An I atom (bonded to Si, and to Ti of the surface; one of 2 alike) of intact adsorbed SiH2I2 on bare C54-TiSi2(001) (coverage 0.64 per nm²) was studied in RPBE ΔSCF on r2SCAN+rVV10 geometries (remark: not checked against measurements; the thin slab distorts; the surface is metastable, as it has a lower form; at best metastable, as a reacted form is lower), where its ΔE_B(I 3d5/2) relative to Si-bonded I in SiH2I2 gas with the surface's pre-adsorption work function added equals -2.15 eV.
a substrate-free film of 8 cation planes cut parallel to (100) from a halite-type MgO crystal (Fm-3m) (2 by 2 cell, each surface having taken up 5 H2O for every 35 Å²) was studied in r2SCAN+rVV10 (remark: not checked against measurements; some molecules are loosely bound and turn easily; sensitive to the arrangement of H), where its magnitude of the vacuum potential step across the slab equals 0.00 eV and its shift in bulk-based ionization potential from the bare-slab value (averaged over both surfaces) equals -0.89 eV.
a 6-atom W cluster on TiN(111), with a full layer of O in the places of the next N (unreacted with the surface) was studied in r2SCAN+rVV10 (remark: this method missed its lab check; an idealized termination), where its energy of the heaped or upright form less the flat-lying form equals -0.80 eV.
A Ga atom (neighbours O at 1.82, 1.83, 1.90 and 1.93 Å; nearest metal Ga at 3.01 Å; 3.19 Å from the defect) at interstitial H (charge 0; as H on metal; nearest metals Zn at 1.7 Å, Zn at 2.8 Å, Ga at 3.2 Å, Ga at 3.3 Å and Ga at 3.4 Å) in amorphous Ga-Zn mixed oxide with a molar Ga-to-Zn ratio of 2:1 was studied in HSE06 on r2SCAN geometries (remark: a learned potential made the glass; this method's Ga and In couplings were 30 to 70% too small in two measured radicals; the isotropic part lacks core polarization; this form is never the stable one in HSE06), where its a_iso for ⁶⁹Ga equals -5.6 MHz, its smallest-magnitude principal value of the ⁶⁹Ga hyperfine tensor equals -5.2 MHz, its ⁶⁹Ga hyperfine principal value (intermediate in magnitude) equals -5.8 MHz and its principal value of A(⁶⁹Ga) with the largest magnitude equals -5.9 MHz.
H_i-N_O in anatase titanium(IV) oxide (charge +1, spin 1/2, about Cs symmetry, nucleus: O with 3 Ti at 1.92 to 1.99 Å, 2.61 Å from the atom with the most spin, mean of 2 alike) was studied in HSE06 (remark: this charge is never the stable one), where its isotropic ¹⁷O hyperfine constant A_iso equals -1.46 MHz, its anisotropic ¹⁷O hyperfine coupling constant b (A∥ = a + 2b) equals -1.86 MHz, its ¹⁷O nuclear quadrupole coupling e²Qq/h equals -1.29 MHz, its η equals 0.65, its local spin population from Voronoi analysis equals 0.009 electrons and its p-projected spin magnetization within the atom's PAW sphere equals 0.008 electrons.
Within PBE0-D3(BJ)//ωB97X-D3(BJ), the gas-phase ion-pair formation e⁻ + RhCp(CO)2 → RhCp(CO)⁻ + CO⁺ + e⁻ (remark: not checked against measurements) is found to have a thermochemical threshold at 0 K of 14.91 eV.
Within ωB97M-V/SMD//B3LYP-D4 with no outer waters, [Sn(C5H7O2)(OH)3(H2O)](aq) (distorted octahedral, singlet, ligand bound by 2 carbonyl O; ligand, in any protonation state: acetylacetonate) is found to have a Sn charge in Knizia's intrinsic atomic orbital scheme of 1.96 e, an intrinsic atomic orbital charge on the acetylacetonate ligand of -0.41 e, an IAO-derived charge of the aquo ligand of 0.17 e, an average OH ligand charge (IAO) of -0.57 e and a highest IAO charge on any H atom of 0.439 e.
Within r2SCAN+rVV10, the noncentrosymmetric orthorhombic Pca2₁ polymorph of ZrO2 ((001) epitaxial film, in-plane biaxial strain -3%) is found to have a CN_eff(Zr) of 6.8, a mean bond length around Zr of 2.122 Å, a CN_eff(O) of 3.4 and a mean bond length around O of 2.120 Å.
hydrogen interstitial (H_i) in amorphous In-Zn oxide with In:Zn = 5:1 (averaged over samples) was studied in HISS (remark: a learned potential made the glass; not checked against measurements; some of its traps are shallow in r2SCAN, and may ionise in a larger cell), where its +1/-1 transition level depth below the conduction band edge, from the global-minimum site of each charge state equals -0.62 eV.
Within HSE06 ΔSCF on r2SCAN+rVV10 geometries, a surface Hf atom (bonded to 7 O; 1.8 Å below the adsorbate-free surface's top heavy atom) beside reacted EtCOOH (split into C3H5O2 (on Hf) and H (on O)) on hydroxylated (-111) surface of monoclinic HfO2 with 2.3 terminal and 2.3 bridging OH groups per nm² (areal coverage of 0.76 per square nanometer) (remark: its lab check passed, but had no case like this; other products may be lower; less sure for a transition metal in a compound) is found to have an E_B(Hf 4f7/2) − E_B(substrate Hf 4f7/2) of 0.18 eV.
dissociative electron attachment to gas-phase MgBr2 yielding MgBr⁻ + Br was studied in r2SCAN-D4//ωB97X-D3(BJ) (remark: not checked against measurements), where its thermochemical threshold at 0 K equals 2.62 eV.
Within ωB97M-V//r2SCAN+rVV10, the reaction O-H* + Si3H8 → O-SiH2(SiH3)* + SiH4 on amorphous SiO2 with 4.1 OH per 100 Å² of surface (1.45 nm² periodic slab model) (remark: not checked against measurements; one patch of a glass that a learned potential made; the slab has a lower form) is found to have an energy of the adsorbed products relative to the separated reactants of -1.39 eV, an overall energy change of reaction from isolated reactants to isolated products of -1.22 eV and a by-product desorption energy of 0.17 eV.
Within scalar-relativistic r2SCAN, an isolated neutral Se–Os atom pair (lowest unrestricted SCF solution located) is found to have a S² expectation value at an internuclear distance of 0.35 Å of 2.01, a S² expectation value at an internuclear distance of 0.4 Å of 2.01, a S² expectation value at an internuclear distance of 0.45 Å of 2.04, a S² expectation value at an internuclear distance of 0.5 Å of 2.03, a S² expectation value at an internuclear distance of 0.6 Å of 2.01 and a S² expectation value at an internuclear distance of 0.7 Å of 2.01.
F_O in amorphous In-Ga oxide (In:Ga = 1:2) (O site, original bond lengths 1.84 Å (Ga), 2.11 Å (In), 2.19 Å (In)) was studied in HSE06 (remark: a learned potential made the glass; not checked against measurements; one site in one model), where its (+1/-1) CTL below the CBM equals -0.25 eV.
Within RPBE on r2SCAN geometries, Si_Ta in a-Ta2N (mean value over the sites sampled) (remark: not checked against measurements; a learned potential made the glass; some hops don't start from their lowest state; sites were chosen for an easy hop of the host's atom) is found to have an energy barrier for hopping into an adjacent Ta vacancy of 0.23 eV.
Hf2Ni2Sn (space group P4/mbm) (r2SCAN structure) was studied in r2SCAN, where its Fermi velocity averaged over the Fermi surface equals 5.30 ×10⁵ m/s.
A Ga atom (bonded to 4 O at 1.83 to 1.93 Å) in amorphous In-Ga mixed oxide with a molar In-to-Ga ratio of 2:1 (pristine, quenched model 2) was studied in HSE06 on r2SCAN geometries (remark: such values missed their lab check; a learned potential made the glass; the sign means little, as η is near 1), where its ⁷¹Ga quadrupole coupling C_Q (eQV_zz/h) equals -17.2 MHz.
the reaction SiH2CH2CHCH2* → CH2CHCH2* + SiH2* on Si-terminated PtSi(011) (axes b < a < c) was studied in harmonic transition-state theory on r2SCAN+rVV10//rev-vdW-DF2 (remark: the same calculation in rev-vdW-DF2 missed its lab check on barriers), where its log₁₀ of the forward rate constant k_f (s⁻¹) at 200 °C equals 4.3, its log₁₀ of the forward rate constant k_f (s⁻¹) at 300 °C equals 6.1, its log₁₀ of the forward rate constant k_f (s⁻¹) at 400 °C equals 7.3 and its common logarithm of the rate constant of the back reaction in s⁻¹ per site, at 300 °C and unit coverages equals 5.8.
Within r2SCAN+rVV10, Ga-substitutional In in freestanding ML GaSe (remark: a lower bound, as the guest's own compounds aren't counted; not checked against measurements) is found to have an E^f[D^0] at the Ga-rich limit, with solid In as the In reservoir of 0.18 eV and an E^f[D^0] at the Se-rich limit, with solid In as the In reservoir of -1.08 eV.
Within PBEsol, calcium and hafnium co-doped GaN, rocksalt phase, at 8.33% and 8.33% of the cation sites, respectively (no applied stress, one SQS realization with cell contents Ga40Ca4Hf4N48) (remark: not checked against measurements) is found to have a unit-cell dimension a of 4.321 Å.
NHN* → NH* + N* on Cu(111) was studied in harmonic transition-state theory on RPBE//rev-vdW-DF2, where its log₁₀ of the forward rate constant k_f (s⁻¹) at 200 °C equals -4.1, its log₁₀ of the forward rate constant k_f (s⁻¹) at 300 °C equals -1.3, its log₁₀ of the forward rate constant k_f (s⁻¹) at 400 °C equals 0.7 and its common logarithm of the rate constant of the back reaction in s⁻¹ per site, at 300 °C and unit coverages equals 2.4.
Within r2SCAN + T-matrix and Boltzmann transport, Sc_In in IGZO (ZnInGaO4) (space group R3m, rhombohedral) (ordered structural model, uncharged defect, orientation-averaged) (remark: this method missed its lab check; the real, disordered material conducts heat much less well) is found to have a lattice thermal conductivity κ_L (300 K, 1e17 defects/cm³) of 24.8 W/(m K), a phonon thermal conductivity at 300 K and a defect density of 1 × 10¹⁸ cm⁻³ of 24.7 W/(m K), a lattice thermal conductivity (LTC) with 1 × 10^19 defects/cm^3 at T = 300 K of 24.6 W/(m K), a phonon thermal conductivity at 300 K and a defect density of 1 × 10²⁰ cm⁻³ of 23.5 W/(m K) and a κ_lat(300 K) at a defect concentration of 1×10²¹ cm⁻³ of 18.3 W/(m K).
Within rev-vdW-DF2//r2SCAN+rVV10, the reaction [C5H7O2]* + HfCl4 → Cl* + [C5H7O2]HfCl3 at a full inhibitor layer of acetylacetone (enol) (bound by Hacac + NH2* → C5H7O2* + NH3; 3.4 per nm²), less one molecule per cell, on amorphous Si3N4 with 4.3 NH2 and 4.3 NH per nm² (1.16 nm² cell) (remark: not checked against measurements; an unconfirmed saddle; its edge-sharing tetrahedra may be unusually reactive; one patch of a glass that a learned potential made; the slab has a lower form) is found to have a transition-state energy referenced to the reactants at infinite separation of 0.63 eV and a ΔE‡ (from the adsorbed state) of 1.98 eV.
the 8-formula-unit BaTiO3 perovskite supercell with 7 Ca substituted for Ba (one quasi-random cell, stress-free, space group Pm, pseudocubic axes a ≤ b ≤ c, single domain at 0 K and fixed strain) was studied in PBEsol (remark: the same calculation in r2SCAN+rVV10 missed its lab check; the cell is polar, so this may be a frozen ferroelectric's response), where its lowest principal value of the static dielectric constant κ equals 38.0, its second-largest eigenvalue of the total (electronic + ionic) dielectric tensor equals 78.8 and its max. principal static k-value equals 194.